r²SCAN + Boltzmann transport with a constant mean free path run on Cr5B3 (I4/mcm), r2SCAN structure (remark: not checked against measurements) finished: orbital contribution to the transverse MR ratio (3-axis avg., B·λ = 100 T·nm) = 4.3 %, orbital contribution to the transverse MR ratio (3-axis avg., B·λ = 1000 T·nm) = 67 %, orbital LMR at B × MFP = 100 T nm (mean of three axes) = 2.3 %, orbital LMR at B × MFP = 1000 T nm (mean of three axes) = 28 %
RPBE//r²SCAN+rVV10 run on TiN(100), starting from the clean surface, with 5.6 N per nm² each exchanged for 3 F, removal of one surface atom as TiF(g), 0.71 nm² cell (remark: not checked against measurements; a rebuilt layer, which a real surface needn't reach; an upper bound) finished: ΔE_rem (minimum over sites found, any ligands supplied by the surface) = 4.48 eV
r²SCAN run on N on O's site in amorphous In-Ga-Zn oxide (In:Ga:Zn = 4:2:3), at an O site originally bonded to Ga at 1.88 Å, Zn at 2.05 Å, Zn at 2.06 Å, In at 2.41 Å (remark: a learned potential made the glass; not checked against measurements, and a related check on crystals missed; one site in one model) finished: (−1/+1) defect level above the top of the valence band = 0.26 eV
unimolecular rate theory on PBE0-D3(BJ) run on gaseous Ru(CO)4, 10 Pa in 100 Pa of N2 (remark: the same calculation in ωB97M-V missed its lab check on main-group rates; faster routes may be missing) finished: log10 of an upper bound on the total one-step unimolecular decomposition rate in s⁻¹ at 100 °C = -4.3, log10 of an upper bound on the total one-step unimolecular decomposition rate in s⁻¹ at 200 °C = 0.5, log10 of an upper bound on the total one-step unimolecular decomposition rate in s⁻¹ at 300 °C = 3.7, log10 of an upper bound on the total one-step unimolecular decomposition rate in s⁻¹ at 400 °C = 4.4, temperature where the upper bound to the summed rate of one-step unimolecular decomposition pathways equals 0.01 s⁻¹ = 140 °C
r²SCAN + Boltzmann transport with a constant relaxation time run on Zr5CSb3 (P63/mcm), r2SCAN structure (remark: this method missed its lab check on Hall coefficients for a constant mean free path) finished: ordinary Hall effect (OHE) coefficient in a weak a-axis magnetic field at 295 K (negative for electrons) = -1.75 ×10⁻¹⁰ m³/C, ordinary part of the weak-field Hall coefficient at 295 K for H//c (RH < 0 if electron-like) = -20.8 ×10⁻¹⁰ m³/C, orientationally averaged weak-field ordinary Hall coefficient at 295 K = -8.08 ×10⁻¹⁰ m³/C
HSE06-D3(BJ)//r²SCAN+rVV10 run on dimer-reconstructed Si(100)-(2×1) surface with each dimer atom capped by one H, etch step (*Si)2SiCl2 + Cl(g) → (*Si)SiCl3 + *Si• (Cl• breaking the Si-Si back bond; once the site has reacted with 1 HCl), 1.18 nm² cell (remark: not checked against measurements; its electronic state is in doubt; the radical is already chemically bound; without the halogen atom's spin-orbit coupling) finished: pre-reaction adsorption energy, negative for a bound state = -1.10 eV
a collision-limit estimate on ωB97M-V//PBE0-D3(BJ) run on gas-phase reaction SiF3(O2CH) → SiF3 + O2CH (remark: not checked against measurements) finished: log₁₀ of the upper-bound high-pressure-limit rate coefficient in s⁻¹ at 200 °C = -39.7, log₁₀ of the upper-bound high-pressure-limit rate coefficient in s⁻¹ at 300 °C = -29.5, log₁₀ of the upper-bound high-pressure-limit rate coefficient in s⁻¹ at 400 °C = -22.3
BEEF-vdW on rev-vdW-DF2 geometries run on bare Cu(111), ordered monolayer of the thiol C7H8S (R-SH → RS* + ½ H2, R = benzyl), 5.21 molecules per nm², 2 per cell (remark: not checked against measurements; without the metal adatoms that real thiolates bind) finished: monolayer formation energy per molecule from the uncoated substrate and the vapor (negative values favorable) = -0.63 eV
r²SCAN run on amorphous InGaZnO4 of low density (5.24 g/cm³), O atom (bonded to 2 Ga and 1 Zn; 2.99 Å from the defect) at an O vacancy (charge 0; the missing O was bonded to 2 In and 2 Zn; nearest metals In at 1.7 Å, Zn at 1.9 Å, In at 2.1 Å, Zn at 2.1 Å and Ga at 3.4 Å) (remark: not checked against measurements; a learned potential made the glass; with the core hole its sign may differ) finished: O 1s binding energy shift in the initial-state approximation, relative to the O mean in the pristine film = -0.45 eV, O 1s binding energy shift without final-state effects, relative to the same atom in the absence of the defect = 0.16 eV
r²SCAN run on m-HfO₂, point defect Irᵢ, net spin 2 μB at charge +5 and 1 μB at charge +4 (remark: an unsure charge correction; one charge would lose its carrier to a band; the host also self-traps holes; from an extrapolated curve; such barriers missed their lab check, and real ones can be far lower) finished: ΔEb for h⁺ capture (Marcus), initial charge state +4 = 0.48 eV
PBEsol + defect scattering theory run on orthorhombic PtSi (Pnma), point defect Ti_Si (remark: not checked against measurements; the crystal distorts easily, so it may depend on the cell) finished: orientationally averaged specific residual resistivity (dilute limit) = 30.7 μΩ cm per at.%, a-axis residual resistivity per atomic percent in the dilute limit = 27.2 μΩ cm per at.%, residual resistivity increase per at.% of defects along [010], dilute limit = 36.1 μΩ cm per at.%, specific residual resistivity along the c axis (dilute limit) = 29.0 μΩ cm per at.%
r²SCAN with semicore states run on non-crystalline In–Ga–Zn oxide with [In]:[Ga]:[Zn] = 1:1:2, O atom (bonded to 2 Ga and 1 Zn at 1.83 to 1.93 Å), defect-free, quenched sample 5 (remark: such values missed their lab check; a learned potential made the glass) finished: ¹⁷O quadrupolar coupling constant C_Q = 4.75 MHz
ωB97M-V//r²SCAN+rVV10 run on RuCp2 adsorbed on GaN(0001), with OH on three in four of the top Ga atoms and H2O on the rest, coverage 0.95 per nm², intact (remark: not checked against measurements; the slab has an unscreened polarization field; the surface is metastable, as it has a lower form) finished: adsorption energy, negative when adsorption is favourable = -0.61 eV
GGA-PBEsol run on hydroxylated α-cristobalite SiO₂(101) (single silanols, 4.9 OH/nm²), band of the symmetric N-H stretch of NH2 bonded to Hf and N (one mode per cell) at the reacting site after the step O-HfCl3* + N2H4 → O-HfCl2(NHNH2)* + HCl (earlier: HfCl4 binds at O-H and loses Cl as HCl), 1.6 nm² cell (remark: such values missed their lab check in r2SCAN+rVV10; the product may have lower forms) finished: harmonic normal-mode frequency = 3342 1/cm
r²SCAN run on cubic Ir (Fm-3m), pair of carbon interstitials, 108-site supercell, 4.11 Å apart, sharing 1 host neighbour, each C beside 6 Ir (remark: not checked against measurements) finished: binding energy (positive for attraction) = -0.476 eV
PBE0-D3(BJ)//ωB97X-D3(BJ) run on gas-phase dissociation CrO2Me2 → Cr(O)Me2 + O (remark: not checked against measurements; the double hybrid and the other functionals disagree) finished: bond dissociation energy at 0 K = 4.67 eV
GGA-PBEsol run on Mo_3 on θ-TaN(0001) terminated by 1 ML NH at the next N sites, lowest form found, unreacted with the surface (remark: the same calculation in r2SCAN+rVV10 missed its lab check; rests on an intact structure that is metastable against reacting with the surface; an idealized termination) finished: cluster binding energy per atom vs. separated adatoms on the surface (positive = bound) = 0.74 eV, detachment energy of one atom to an isolated adatom = 1.75 eV, E/atom above the bulk metal = 2.68 eV, energy released per atom on forming the adsorbed cluster from free gas-phase atoms (positive if exothermic) = 4.44 eV
optB88-vdW//rev-vdW-DF2 run on Rh2Si (Pnma), (111) surface, outer planes as cut: Rh/Rh/Rh/Rh at depths of 0.0/0.2/0.3/0.5 Å, axes: 5.5 × 3.9 × 7.4 Å (remark: not checked against measurements) finished: surface energy σ (at mid-range chemical potentials) = 2.5 J m-2
r²SCAN+rVV10 + harmonic transition-state theory on rescaled r²SCAN geometries and vibrations run on tetragonal TiAlN₂ (I4₁/amd), F interstitial migration, at rest F takes a site of N and pushes that atom out, in the slowest direction, within the (001) plane (remark: not checked against measurements; most of the impurity would be trapped at vacancies, so a measured diffusivity would be lower; reaching this path from the most stable site may cost more) finished: common logarithm of the diffusion constant in m² s⁻¹ at 100 °C = -19.9, common logarithm of the diffusion constant in m² s⁻¹ at 400 °C = -14.3, common logarithm of the diffusion constant in m² s⁻¹ at 800 °C = -11.7, diffusion activation energy Q (from the slope of the Arrhenius plot at 400 °C) = 0.93 eV, log10 of the diffusion pre-exponential factor D0 (m²/s) at 400 °C = -7.3
rev-vdW-DF2 run on coherently strained Pt on Au(110) (remark: the same calculation in r2SCAN+rVV10 missed its lab check on wetting; two layers have merged into one denser, buckled layer) finished: energy per atom to add ML 2, referenced to strain-free bulk metal = 0.00 eV, energy per atom to add ML 3, referenced to strain-free bulk metal = 0.16 eV
transition-state theory with Eckart tunneling on PW6B95-D3(BJ)//ωB97X-D3(BJ) run on the gas-phase abstraction SiH3Cl + H → SiH3 + HCl (remark: a lower saddle may exist) finished: log10 k_HPL at 100 °C (k in cm³/molecule/s) = -20.3, log10 k_HPL at 200 °C (k in cm³/molecule/s) = -18.2, log10 k_HPL at 300 °C (k in cm³/molecule/s) = -16.8, log10 k_HPL at 400 °C (k in cm³/molecule/s) = -15.7
rev-vdW-DF2 run on hydrogen adatom on the (0001) face of ruthenium with a pre-existing adlayer of 1.9 2,4-pentanedionate ligands per nm², 1.59 nm² cell, acac: acetylacetonate (remark: this method missed its lab check on clean surfaces; the clean surface's cell may differ in width) finished: ΔE_ads relative to the clean surface (positive = weaker adsorption) = 0.04 eV
LAK on r²SCAN geometries run on amorphous In-Ga-Zn oxide (In:Ga:Zn = 2:2:1), Zn atom (bonded to 5 O; 3.96 Å from the defect) at interstitial H (charge -1; as H on metal; nearest metals Ga at 1.8 Å, In at 2.0 Å, In at 2.7 Å, In at 3.0 Å and Ga at 3.0 Å) (remark: such values missed their lab check; a learned potential made the glass; usually not the lowest form at this charge; the sign means little, as η is near 1) finished: ⁶⁷Zn quadrupole coupling constant (C_Q) = -10.0 MHz
HSE run on Pca2₁ HfO₂ with La on 12.5% and W on 6.25% of the cation sites, stress-free, one quasi-random Hf26La4W2O64 cell, single domain, axis 1 the long one and 3 along the polarization as counted from fluorite (remark: not checked against measurements) finished: C11 = 213 GPa, C22 = 342 GPa, C33 = 332 GPa, C23 = 123 GPa, C13 = 53 GPa, C12 = 102 GPa
ωB97M-V//ωB97X-D3(BJ) run on gaseous IrF5 (remark: the singlet is spin-contaminated, so the true gap may be twice this; a ground state's spin is unsure; strong spin-orbit coupling is left out) finished: ES − ET = 28.3 kJ mol⁻¹
r²SCAN run on Si-substituted Pbca HfO₂ (antipolar orthorhombic), Si/(all cations) = 6.25%, clamped to the polar phase's (111) plane at +2% biaxial strain, in its own lowest orientation, one quasi-random Hf30Si2O64 cell (remark: not checked against measurements) finished: shortest lattice parameter of the pseudocubic cell = 5.052 Å, intermediate pseudocubic lattice parameter = 5.091 Å, length of the longest pseudocubic cell edge = 5.252 Å
DD-PBE0 run on vacant O site in amorphous In–Zn oxide (In:Zn = 1:5), 150-atom sample no. 5 (remark: a learned potential made the glass; not checked against measurements) finished: depth of the thermodynamic transition level ε(+2/0) below the CBM, using the most stable site for each charge = 0.25 eV
PBE0-D3(BJ)/SMD//B3LYP-D4 run on Si–O bond cleavage in Si(OSiH₃)₂F-OSiH₃ (a cluster model of SiO₂) by NH₃ in aqueous solution, 3 further explicit waters, etchant at 1 mol/L, associative path (remark: this method missed its lab check) finished: Gibbs free energy barrier at 25 °C (largest rise from the reactants or any preceding minimum) = 78.5 kJ mol⁻¹, log10 of the Eyring rate constant per bond (s⁻¹) at 25 °C and 1 M etchant = -1.0
HSE06 ΔSCF on r²SCAN geometries run on amorphous In-Zn oxide (In:Zn = 2:1), Zn atom (neighbours O at 1.94, 1.95 and 1.97 Å; H at 1.78 Å; nearest metal Zn at 2.97 Å; 1.78 Å from the defect) at an O vacancy holding two H (charge 0; as two H on metals; the missing O was bonded to 2 In and 2 Zn; nearest metals In at 2.1 Å, Zn at 2.2 Å, Zn at 2.3 Å, In at 2.3 Å and Zn at 3.3 Å) (remark: not checked against measurements; a learned potential made the glass) finished: EB(Zn 2p) − ⟨EB(Zn 2p, defect-free film)⟩ = 0.11 eV
ωB97M-V//ωB97X-D3(BJ) run on capture of a free electron by vapor-phase WF₅(OH) with dissociation to WF₅⁻ + OH (remark: not checked against measurements) finished: thermochemical threshold Eth(0 K) = 1.65 eV
ωB97M-V//ωB97X-D3(BJ) run on removal of one chlorine atom from an isolated SnCl(OH)₂ molecule to leave Sn(OH)₂ (remark: not checked against measurements) finished: bond dissociation energy at 0 K = 1.82 eV
ωB97M-V//ωB97X-D3(BJ) run on gas-phase dissociation MoCp2F⁻ → MoCp2 + F⁻ (remark: not checked against measurements) finished: reaction energy for dissociation at 0 K = 1.90 eV